With r²SCAN+rVV10, we obtain for ZnCl<sub>2</sub>(100) covered by YGe(111) a shortest distance across of 2.35 Å and an interface dipole of -1.17 eV.
With r²SCAN+rVV10 with HSE06 band edges, we obtain for a BiF<sub>3</sub>(010)/cubic GaN(100) junction a valence offset (film less substrate) of -1.72 eV.
Calculations on a MgCl<sub>2</sub>(0001)/AgCu<sub>2</sub>PS<sub>4</sub>(010) junction with r²SCAN+rVV10 with HSE06 band edges yield a valence offset (film less substrate) of -3.04 eV and a conduction offset (film less substrate) of 1.47 eV.
With r²SCAN+rVV10 with HSE06 band edges, we obtain for the fcc Co(111)/PbF<sub>2</sub>(111) interface (remark: this method failed a lab check: a barrier's change between two metals on one substrate) an electron barrier of 2.09 eV and a hole barrier of 3.34 eV.
Calculations on Pm-3n Nb3Pt(110) on Pna21 MgSiN2(010), fit 2 with r²SCAN+rVV10 (remark: this method failed a lab check: work of separation) yield a work of separation of 2.71 J/m².
With r2SCAN, we obtain for tetragonal Mn<sub>3</sub>Fe<sub>3</sub>Co<sub>2</sub>Ni<sub>4</sub> (space group #123) a Young's modulus of 214 GPa.
With r²SCAN+rVV10 with HSE06 band edges, we obtain for P63/mmc GaS(0001) on P42/mmc PtS(100) a valence offset (film less substrate) of -1.47 eV and a conduction offset (film less substrate) of -0.758 eV.
Calculations on a cubic Sc<sub>6</sub>In<sub>2</sub>O(111) slab (space group #225) with r2SCAN yield a surface energy of 1.10 J/m2.
Calculations on YGa3 (space group Pm-3m) with LDA yield a density of 6.87 g/cm³, an energy above competing phases of 25 meV/atom and a states at Fermi level of 0.44 per eV per atom.
With HSE06 + spin-orbit coupling, we obtain for the junction between Zn<sub>0.0625</sub>Cd<sub>0.9375</sub>Se and Cd<sub>0.375</sub>Mg<sub>0.625</sub>Se<sub>0.5</sub>Te<sub>0.5</sub>, strained to Zn<sub>0.125</sub>Cd<sub>0.875</sub>Se (001) an electron barrier from the first layer into the second of 0.935 eV, a hole barrier from the first layer into the second of -0.297 eV, a calculated first layer's gap of 1.41 eV and a calculated second layer's gap of 2.05 eV.
Calculations on a NaCl(100)/La<sub>2</sub>O<sub>2</sub>S(01-11) junction with r²SCAN+rVV10 with HSE06 band edges yield a valence offset (film less substrate) of -1.91 eV and a conduction offset (film less substrate) of 0.692 eV.
With r²SCAN+rVV10, we obtain for I4/mmm NbPd3(001) on Pnma CaTiO3(010) a shortest distance across of 2.02 Å and an interface dipole of 3.22 eV.
With r²SCAN+rVV10, we obtain for TiO<sub>2</sub>(101) (P4<sub>2</sub>/mnm) covered by InGaZnO<sub>4</sub>(11-20) a work of separation of 1.17 J/m², a shortest distance across of 1.76 Å and an interface dipole of -0.661 eV.
Calculations on a Cu<sub>2</sub>CdGeSe<sub>4</sub>(001)/Li<sub>2</sub>Se(110) junction with r²SCAN+rVV10 with HSE06 band edges yield a valence offset (film less substrate) of 0.743 eV and a conduction offset (film less substrate) of -2.11 eV.
Calculations on double perovskite Ca<sub>2</sub>MgTeO<sub>6</sub> with PBEsol yield a bulk modulus of 134 GPa.
Calculations on P42/mnm SnO2(100) on P-4m2 AlInP2(100) [zincblende (110)], fit 2 with r²SCAN+rVV10 yield a work of separation of 1.70 J/m², a shortest distance across of 1.70 Å and an interface dipole of 0.341 eV.
Calculations on the Ir(111)/CuSbS<sub>2</sub>(001) interface with r²SCAN+rVV10 with HSE06 band edges (remark: this method failed a lab check: a barrier's change between two metals on one substrate) yield an electron barrier of 0.613 eV and a hole barrier of 1.03 eV.
With r²SCAN+rVV10 with HSE06 band edges, we obtain for a MgBe<sub>2</sub>N<sub>2</sub>(10-11)/GaAs(100) junction a valence offset (film less substrate) of -1.18 eV and a conduction offset (film less substrate) of 2.94 eV.
With a dielectric-dependent hybrid + spin-orbit coupling, we obtain for the junction between β-Al<sub>0.25</sub>Ga<sub>1.75</sub>O<sub>3</sub> and β-Al<sub>1.5</sub>In<sub>0.5</sub>O<sub>3</sub>, strained to β-Al<sub>0.5</sub>Ga<sub>1.5</sub>O<sub>3</sub> (001) (remark: this method failed a lab check: barrier for holes) a hole barrier from the first layer into the second of 0.245 eV.
With r²SCAN+rVV10, we obtain for BaTe(100) covered by PdTe<sub>2</sub>(0001) (remark: this method failed a lab check: work of separation) a work of separation of 0.478 J/m².
Calculations on the Al(111)/Ag<sub>2</sub>SO<sub>4</sub>(001) interface with r²SCAN+rVV10 with HSE06 band edges (remark: this method failed a lab check: a barrier's change between two metals on one substrate) yield an electron barrier of 0.808 eV and a hole barrier of 2.35 eV.
With r2SCAN, we obtain for CaThB2N4 (space group R32) a bulk modulus of 158 GPa.
With r²SCAN+rVV10, we obtain for P4/nmm PrOI(001) on I-42d CuInSe2(101) a work of separation of 0.161 J/m², a shortest distance across of 3.62 Å and an interface dipole of -0.0992 eV.
With r²SCAN+rVV10 with HSE06 band edges, we obtain for a NdPO<sub>4</sub>(010)/Si(110) junction (remark: 4f levels left out) a valence offset (film less substrate) of -3.66 eV and a conduction offset (film less substrate) of 2.74 eV.